Relaxed structures from a DFT study of interstitial H near the interface of GeO2 on Ge(110)

They can include metastable forms and reference structures, such as a clean host or a free molecule. Learned potentials proposed many of the starting structures, and made any amorphous part.

A periodic cell (Ge127H4O71), relaxed in r2SCAN:
202
Lattice="11.3532 0 0 0 12.0419 0 -0.2367 0.3268 27.2834" pbc="T T T"
O 5.388 8.338 0.172
Ge 2.727 2.113 0.755
Ge 2.62 6.19 0.756
Ge 2.598 10.085 0.78
Ge 8.395 10.247 0.766
Ge 1.315 0.135 0.942
Ge 7.138 0.33 0.856
Ge 8.761 2.137 0.937
Ge 1.303 4.109 0.91
Ge 7.272 4.141 0.877
Ge 1.123 8.12 1.003
Ge 7.025 8.234 0.968
Ge 9.607 6.145 2.603
Ge 5.546 0.133 2.732
Ge 4.254 2.204 2.714
Ge 4.231 6.155 2.716
Ge 4.189 10.098 2.747
Ge 5.744 4.185 2.845
Ge 9.812 10.176 2.83
Ge 11.261 4.285 2.934
Ge 11.311 0.081 2.963
Ge 10.036 2.161 2.99
Ge 5.685 8.119 2.998
Ge 11.125 8.078 3.002
Ge 7.021 0.132 4.768
Ge 2.808 2.164 4.758
Ge 8.547 6.143 4.846
Ge 2.823 6.154 4.786
Ge 2.827 10.128 4.819
Ge 8.428 10.169 4.843
Ge 1.44 0.107 4.887
Ge 8.445 2.147 4.852
Ge 1.388 4.168 4.864
Ge 7.066 4.185 4.908
Ge 1.363 8.15 4.87
Ge 7.082 8.113 4.994
Ge 5.614 0.132 6.794
Ge 4.198 2.14 6.803
Ge 9.9 2.129 6.844
Ge 4.219 6.152 6.834
Ge 4.226 10.14 6.843
Ge 9.893 10.155 6.828
Ge -0.029 0.121 6.862
Ge -0.031 4.145 6.875
Ge 5.628 4.139 6.878
Ge 9.895 6.138 6.894
Ge -0.037 8.142 6.884
Ge 5.645 8.143 6.963
Ge 7.069 0.12 8.783
Ge 2.776 2.126 8.819
Ge 8.489 2.129 8.847
Ge 2.795 6.143 8.842
Ge 2.786 10.145 8.841
Ge 8.479 10.144 8.844
Ge 1.365 0.111 8.875
Ge 1.372 4.142 8.886
Ge 7.067 4.135 8.873
Ge 8.498 6.137 8.925
Ge 1.367 8.136 8.887
Ge 7.068 8.129 8.966
Ge 4.216 2.115 10.801
Ge 4.241 10.126 10.814
Ge 9.892 10.121 10.849
Ge 5.632 12.147 10.767
Ge 9.911 2.151 10.852
Ge 5.629 4.122 10.854
Ge -0.037 4.156 10.906
Ge 4.209 6.119 10.861
Ge -0.028 8.137 10.913
Ge -0.063 12.146 10.876
Ge 9.86 6.142 10.988
Ge 5.639 8.121 10.983
Ge 7.155 12.146 12.674
Ge 2.783 2.087 12.792
Ge 8.463 2.145 12.818
Ge 8.482 10.089 12.847
Ge 2.901 10.164 12.842
Ge 1.409 12.104 12.834
Ge 1.365 4.098 12.923
Ge 6.945 4.111 12.918
Ge 2.802 6.119 12.88
Ge 1.448 8.157 12.891
Ge 8.38 6.122 13.013
Ge 6.981 8.153 13.086
Ge 5.862 0.262 14.683
Ge 4.184 2.029 14.788
Ge 9.862 1.957 14.817
Ge -0.035 8.082 14.843
Ge 9.883 10.047 14.835
Ge 4.367 10.37 14.836
Ge -0.062 12.014 14.783
Ge 11.198 4.02 14.889
Ge 5.435 4.136 14.909
Ge 9.899 6.094 14.967
Ge 4.142 6.238 14.952
Ge 5.519 8.256 15.19
O 7.035 0.347 16.067
O 3.063 1.618 16.121
H 8.989 10.048 16.076
O 3.198 10.674 16.131
O 6.699 3.971 16.159
O 2.973 6.176 16.3
O 0.781 11.884 16.346
O 0.856 4.048 16.364
O 0.825 8.158 16.409
O 9.1 6.365 16.555
Ge 8.456 1.236 16.677
Ge 2.464 12.133 16.736
O 6.167 8.169 16.86
H 6.414 11.404 17.217
Ge 2.034 7.271 17.277
O 5.744 10.911 17.736
O 11.176 1.871 17.756
O 9.204 12.065 17.759
Ge 0.254 3.539 17.922
Ge 6.885 3.686 17.869
O 7.995 2.359 17.951
O 3.007 8.475 18.066
Ge 9.14 5.768 18.195
Ge 6.162 9.306 18.221
O 2.711 12.245 18.45
O 10.23 4.449 18.454
O 1.292 6.306 18.534
O 7.542 5.135 18.585
O 5.448 3.156 18.71
Ge 10.414 0.706 18.826
O 7.762 9.128 18.908
O 1.533 3.576 19.095
O 9.486 6.992 19.399
O 0.108 11.474 19.401
O 3.819 5.252 19.482
Ge 2.074 5.149 19.598
O 5.131 9.046 19.609
Ge 3.421 8.832 19.725
Ge 1.804 11.642 19.807
Ge 4.781 3.939 20.119
Ge 8.271 8.009 20.139
O 9.925 1.691 20.183
O 2.444 10.126 20.367
O 6.935 7.058 20.739
O 3.242 7.578 20.919
O 7.604 0.549 21.147
O 1.924 0.757 21.102
O 3.651 3.028 21.078
O 6.094 4.363 21.171
O 1.495 5.428 21.214
O 4.668 0.403 21.532
O 8.86 8.915 21.525
Ge 8.995 1.51 21.627
Ge 3.32 1.494 21.821
Ge 6.665 5.819 21.918
Ge 2.022 6.912 21.959
O 0.641 7.966 22.118
Ge 6.26 12.03 22.101
O 8.433 3.04 22.208
O 6.327 10.283 22.177
Ge 7.793 9.505 22.79
O 10.05 0.982 22.914
O 8.054 5.555 22.958
O 5.4 6.41 22.973
O 0.096 10.588 23.005
O 2.786 1.717 23.479
O 2.705 6.454 23.498
Ge 0.322 8.95 23.515
Ge 8.61 4.036 23.622
O 8.585 10.788 23.642
O 6.448 0.714 23.694
Ge 10.159 11.514 23.747
O 7.327 8.305 23.948
O 10.26 4.287 24.126
Ge 5.878 7.396 24.317
O 10.199 8.429 24.326
O 4.744 3.294 24.465
O 4.529 8.495 24.648
O 1.618 8.737 24.7
Ge 3.042 2.853 24.792
O 1.874 4.171 24.816
H 4.009 12.291 24.81
O 7.61 3.51 24.982
Ge 2.057 7.038 24.993
Ge 5.491 12.223 25.053
O 0.35 2.086 25.237
Ge 0.164 3.846 25.256
O 0.442 6.336 25.331
O 10.5 11.649 25.444
Ge 6.039 3.111 25.614
O 6.289 6.412 25.688
Ge 10.444 7.421 25.744
O 5.961 10.676 25.708
O 9.049 6.465 26.087
Ge 4.647 9.529 26.057
O 6.142 1.349 26.266
Ge 10.917 1.024 26.406
O 3.211 2.14 26.395
O 3.083 6.763 26.369
O 3.236 10.461 26.477
O 9.412 1.887 26.773
H 9.054 10.502 26.819
O -0.205 4.27 26.921
Ge 7.519 6.568 26.991
O 5.661 3.894 27.098
O 10.884 8.442 27.088

A periodic cell (Ge254H9O142, charge +1), relaxed in HSE06:
405
Lattice="11.3532 12.0419 0 -11.3532 12.0419 0 -0.2367 0.3268 27.2834" pbc="T T T"
Ge -2.886 6.129 0.748
Ge -8.579 14.149 0.694
Ge 2.779 14.145 0.694
Ge 2.594 6.163 0.764
Ge -8.691 10.078 0.802
Ge -2.957 10.113 0.796
Ge 8.41 10.121 0.8
Ge -10.018 12.172 0.842
Ge 1.328 12.179 0.841
Ge -2.796 18.121 0.8
Ge 2.626 18.207 0.768
Ge 1.311 4.065 0.879
Ge 2.633 10.064 0.853
Ge -4.274 12.159 0.915
Ge 7.089 12.166 0.935
Ge -4.091 16.023 0.912
Ge 7.252 16.029 0.876
Ge 1.33 16.116 0.883
Ge -4.304 8.109 1.041
Ge -2.702 13.983 0.962
Ge 8.656 14.003 0.968
Ge 1.201 20.179 1.041
Ge 1.166 8.129 1.06
Ge 7.152 8.067 1.111
Ge 4.205 6.082 2.717
Ge -7.109 14.157 2.708
Ge 4.249 14.165 2.708
Ge 4.232 18.144 2.721
Ge -1.494 6.101 2.83
Ge -7.192 10.101 2.811
Ge -1.548 10.142 2.836
Ge 4.146 10.123 2.831
Ge -5.772 12.109 2.83
Ge 5.584 12.116 2.841
Ge -5.646 16.137 2.831
Ge 5.713 16.143 2.813
Ge -1.526 22.179 2.842
Ge -0.017 4.131 2.937
Ge -11.357 12.091 2.906
Ge -0.013 12.081 2.908
Ge 0.014 16.148 2.945
Ge -1.424 18.141 2.871
Ge -1.354 2.086 2.965
Ge -5.731 8.114 2.992
Ge 5.575 8.11 2.956
Ge -1.356 14.128 2.96
Ge -0.15 8.137 3.059
Ge -0.101 20.192 3.052
Ge 2.826 6.104 4.803
Ge -4.342 12.131 4.836
Ge 7.016 12.133 4.843
Ge -8.538 14.142 4.755
Ge 2.825 14.138 4.76
Ge 2.844 18.144 4.799
Ge 1.411 4.111 4.899
Ge -2.901 6.099 4.86
Ge 1.383 8.1 4.943
Ge 7.041 8.116 4.931
Ge -8.537 10.105 4.865
Ge -2.914 10.138 4.864
Ge 2.798 10.101 4.88
Ge 8.442 10.139 4.857
Ge -9.937 12.109 4.883
Ge 1.411 12.116 4.883
Ge -2.894 14.126 4.867
Ge 8.459 14.133 4.87
Ge -4.31 16.14 4.881
Ge 7.038 16.142 4.875
Ge 1.429 16.152 4.912
Ge -2.897 18.141 4.855
Ge -4.31 8.114 4.972
Ge 1.407 20.145 4.951
Ge 4.226 6.112 6.84
Ge -1.465 10.12 6.849
Ge -5.729 12.138 6.846
Ge -7.154 14.139 6.804
Ge 4.205 14.137 6.81
Ge 4.229 18.154 6.846
Ge -1.464 22.158 6.846
Ge -1.46 2.094 6.86
Ge -0.04 4.104 6.882
Ge -1.469 6.102 6.872
Ge -0.052 8.104 6.917
Ge 5.643 8.109 6.945
Ge -7.124 10.114 6.868
Ge 4.226 10.113 6.869
Ge -11.396 12.127 6.861
Ge -0.042 12.128 6.864
Ge 5.625 12.135 6.85
Ge -1.459 14.137 6.858
Ge -5.725 16.139 6.873
Ge -0.038 16.146 6.881
Ge 5.631 16.138 6.873
Ge -1.465 18.148 6.869
Ge -0.044 20.147 6.913
Ge -5.709 8.11 6.972
Ge 2.798 6.114 8.849
Ge -8.572 10.114 8.849
Ge -4.281 12.135 8.82
Ge 7.073 12.133 8.823
Ge -8.584 14.137 8.812
Ge 2.772 14.138 8.815
Ge 1.37 4.119 8.887
Ge -2.865 6.105 8.907
Ge 1.364 8.102 8.905
Ge -2.877 10.115 8.861
Ge 2.779 10.112 8.851
Ge 8.478 10.113 8.858
Ge -9.992 12.123 8.87
Ge 1.363 12.125 8.871
Ge -2.867 14.143 8.858
Ge 8.487 14.142 8.86
Ge -4.289 16.145 8.863
Ge 7.064 16.143 8.867
Ge 1.371 16.162 8.888
Ge -2.865 18.148 8.901
Ge 2.801 18.154 8.852
Ge 1.368 20.144 8.905
Ge -4.288 8.103 8.972
Ge 7.065 8.103 8.953
Ge -7.112 10.106 10.813
Ge 4.238 10.106 10.814
Ge -5.725 12.124 10.785
Ge 5.628 12.124 10.786
Ge -7.142 14.134 10.794
Ge 4.213 14.136 10.798
Ge -1.439 14.172 10.85
Ge -5.734 16.14 10.834
Ge 5.623 16.14 10.842
Ge -1.44 2.129 10.852
Ge -0.038 4.133 10.903
Ge 4.208 6.101 10.869
Ge -0.03 8.112 10.921
Ge -1.458 10.101 10.858
Ge -0.062 12.125 10.873
Ge -0.037 16.175 10.902
Ge 4.211 18.142 10.873
Ge -0.026 20.154 10.919
Ge -1.457 22.141 10.855
Ge -0.062 24.166 10.873
Ge -1.496 6.119 10.964
Ge -5.713 8.101 10.989
Ge 5.638 8.102 10.976
Ge -1.494 18.163 10.957
Ge -4.195 12.128 12.681
Ge 7.158 12.128 12.681
Ge -8.447 10.15 12.838
Ge 2.901 10.148 12.838
Ge -9.941 12.088 12.828
Ge 1.411 12.088 12.828
Ge -8.566 14.113 12.786
Ge 2.786 14.113 12.789
Ge -2.894 14.174 12.806
Ge 8.46 14.174 12.81
Ge 1.367 4.078 12.916
Ge 2.793 6.102 12.884
Ge 1.45 8.144 12.887
Ge -2.862 10.078 12.857
Ge 8.491 10.078 12.852
Ge -4.413 16.137 12.884
Ge 1.369 16.121 12.915
Ge 6.941 16.137 12.898
Ge 2.799 18.143 12.888
Ge 1.457 20.186 12.884
Ge -2.982 6.107 12.977
Ge -2.984 18.149 12.965
Ge -4.368 8.146 13.086
Ge 6.983 8.147 13.077
Ge -5.485 12.302 14.688
Ge 5.867 12.302 14.687
Ge -1.495 1.941 14.805
Ge -0.039 8.065 14.827
Ge -1.456 10.041 14.845
Ge -6.994 10.379 14.837
Ge 4.353 10.382 14.835
Ge -0.053 12.014 14.783
Ge -1.498 13.984 14.801
Ge -7.155 14.075 14.777
Ge 4.196 14.076 14.781
Ge -0.035 20.108 14.818
Ge -1.455 22.081 14.839
Ge -0.051 24.055 14.783
Ge -0.159 4.001 14.872
Ge -1.454 6.074 14.911
Ge -0.16 16.042 14.866
Ge -5.914 16.186 14.873
Ge 5.44 16.183 14.89
Ge -1.451 18.118 14.891
Ge 4.136 6.241 14.953
Ge 4.141 18.284 14.96
Ge -5.837 8.26 15.182
Ge 5.506 8.26 15.173
H -2.347 10.036 16.089
H 9.007 10.027 16.082
O -8.212 10.697 16.074
O 3.134 10.697 16.073
O -4.328 12.397 16.075
O 7.029 12.389 16.071
O -8.248 13.664 16.12
O 3.11 13.663 16.129
O -4.617 16.037 16.079
O 6.72 16.017 16.11
O 3.009 6.221 16.329
O -10.565 11.97 16.346
O 0.784 11.978 16.346
O 0.827 16.106 16.347
O 3.011 18.268 16.331
O 0.826 4.065 16.354
O 0.805 8.112 16.391
O 0.798 20.148 16.387
O -2.269 6.323 16.481
O -2.272 18.381 16.457
Ge -8.88 12.158 16.739
Ge 2.469 12.158 16.741
Ge -2.895 13.267 16.667
Ge 8.46 13.26 16.668
O -5.216 8.189 16.856
O 6.119 8.189 16.851
H -5.025 11.446 17.213
H 6.32 11.449 17.203
Ge 2.028 7.288 17.289
Ge 2.025 19.334 17.288
O -5.728 10.91 17.633
O 5.614 10.917 17.622
O 9.226 12.06 17.739
O -0.233 1.926 17.763
O -2.142 12.077 17.755
O -0.244 13.976 17.766
Ge 6.905 15.735 17.816
Ge -4.449 15.754 17.786
Ge 0.243 3.575 17.922
O -3.357 14.424 17.901
O 7.997 14.402 17.913
Ge 0.24 15.624 17.915
Ge -2.207 5.811 18.143
O 2.922 8.539 18.088
Ge -2.208 17.862 18.114
O 2.91 20.593 18.084
Ge -5.25 9.349 18.192
Ge 6.086 9.355 18.181
O -8.627 12.275 18.448
O -1.091 16.592 18.45
O -1.081 4.543 18.471
O -3.777 5.129 18.526
O 1.311 6.322 18.547
O 2.712 12.268 18.452
O -5.939 15.255 18.542
O -3.784 17.193 18.502
O 1.307 18.358 18.538
O 5.433 15.238 18.605
O -3.633 9.292 18.849
O 7.711 9.3 18.825
Ge -0.954 12.779 18.827
Ge 10.419 12.752 18.811
O 1.538 3.601 19.073
O 1.526 15.645 19.074
O -1.872 7.13 19.241
O -1.872 19.178 19.218
O 0.128 11.55 19.417
O 0.154 23.57 19.397
O 3.823 5.281 19.472
O 3.817 17.314 19.471
Ge 2.085 5.159 19.598
O -6.269 9.058 19.577
O 5.08 9.075 19.579
Ge 2.08 17.203 19.6
Ge -7.979 8.88 19.73
Ge 3.37 8.884 19.734
Ge -9.517 11.715 19.831
Ge 1.815 11.717 19.834
Ge -3.086 8.122 20.009
Ge -6.559 15.974 19.998
Ge 4.791 15.984 20.039
Ge -3.077 20.179 19.978
O -1.477 1.629 20.172
O -1.503 13.72 20.177
O -4.415 7.082 20.426
O -8.88 10.206 20.394
O 2.445 10.2 20.387
O -4.408 19.154 20.44
O 3.152 7.644 20.93
O -5.159 16.38 20.948
O 3.128 19.665 20.899
O -7.65 15.087 20.998
O 3.677 15.091 21.014
O 6.151 16.408 21.03
O -9.392 12.867 21.13
O 1.949 12.861 21.137
O 1.518 5.421 21.219
O 1.496 17.465 21.214
O -3.824 12.723 21.338
O 7.516 12.776 21.347
O -2.562 21.021 21.425
O -2.587 8.947 21.471
Ge -4.672 5.895 21.642
Ge -4.634 17.894 21.583
O -6.67 12.522 21.663
O 4.67 12.526 21.671
Ge -2.36 13.602 21.66
Ge 9.008 13.62 21.651
Ge -8.003 13.617 21.847
Ge 3.331 13.619 21.857
Ge 1.98 6.912 21.973
Ge 1.97 18.954 21.97
O -2.638 3.212 22.094
O 0.557 7.888 22.194
O -5.068 10.37 22.221
O 6.297 10.391 22.187
O -2.741 15.202 22.17
O 0.553 19.942 22.192
Ge -5.119 12.115 22.326
Ge 6.228 12.136 22.317
O 5.354 6.405 22.552
O -5.999 6.521 22.594
O -3.273 5.724 22.682
Ge 7.737 9.542 22.705
O -3.255 17.756 22.652
Ge -3.632 9.522 22.76
O -1.307 12.989 22.898
O 10.015 12.99 22.919
O 0.027 10.524 23.027
O 0.021 22.566 23.043
Ge -2.722 4.258 23.461
O 2.675 6.485 23.522
O -8.439 13.947 23.505
O 2.895 13.916 23.52
Ge -2.723 16.309 23.484
O 2.662 18.518 23.511
Ge 0.247 8.903 23.565
Ge 0.247 20.941 23.576
O 7.204 8.254 23.742
O -2.794 10.74 23.652
O 8.558 10.715 23.662
Ge -1.241 11.49 23.739
O -4.126 8.27 23.845
Ge 10.104 11.488 23.75
Ge 5.72 7.386 23.907
O -4.966 12.786 23.934
O 6.385 12.759 23.945
Ge -5.597 7.366 24.048
O -1.159 4.513 24.194
O -1.155 16.551 24.194
O -1.195 8.369 24.427
O 4.567 15.935 24.37
O -6.798 15.987 24.39
O -1.203 20.403 24.432
O 4.444 8.456 24.478
O -6.892 8.42 24.585
O 7.44 15.788 24.635
O 1.577 8.739 24.715
O -3.917 15.929 24.712
O 1.565 20.764 24.733
O 1.745 4.25 24.818
Ge -8.289 15.139 24.766
Ge 3.071 15.123 24.767
O 1.76 16.286 24.822
Ge 2.025 7.053 25.024
H 3.993 12.224 25.037
H -7.359 12.285 25.017
Ge 2.038 19.081 25.023
O 0.189 2.126 25.166
O 0.187 14.184 25.169
Ge 5.958 16.499 25.244
Ge 0.068 3.875 25.252
O -5.238 6.187 25.269
Ge -5.886 12.199 25.315
Ge 5.473 12.186 25.325
Ge 0.081 15.934 25.261
Ge -5.433 16.566 25.278
O -5.377 18.344 25.279
O -0.889 11.649 25.428
O 10.441 11.643 25.442
O 0.449 6.392 25.51
O 0.444 18.415 25.489
O -5.366 10.54 25.627
O 5.998 10.511 25.641
Ge -0.909 7.465 25.895
Ge 4.748 9.357 25.936
Ge -0.899 19.493 25.893
Ge -6.59 9.365 26.03
O 3.235 14.339 26.327
O -8.109 14.372 26.329
Ge -0.502 1.038 26.361
O 3.082 6.801 26.394
Ge -0.503 13.086 26.352
O 3.074 18.779 26.387
O -2.27 6.559 26.452
H 5.707 7.273 26.47
O -2.287 18.615 26.455
O -7.972 10.27 26.582
O 3.432 10.158 26.674
H -2.31 10.411 26.84
H 9.032 10.372 26.829
O 5.952 13.016 26.767
O -5.394 13.052 26.751
O -2.008 13.892 26.787
O 9.346 13.881 26.799
O -0.234 4.222 26.949
O 5.765 16.093 26.917
O 5.589 8.134 26.994
O -5.621 16.243 26.963
O -0.226 16.276 26.959
O -5.949 8.303 27.229
O -0.408 8.559 27.156
O -0.41 20.571 27.171
